Computed values

r2SCAN meta-GGA gives nickel tin silicide (Ni9SnSi2) in P4/mmm an energy of formation of -0.3 eV/atom.